DFT results

Rb2CdZnF6 (Fm-3m) was studied in PBEsol+D3, where its computed Eg (direct) equals 3.229 eV.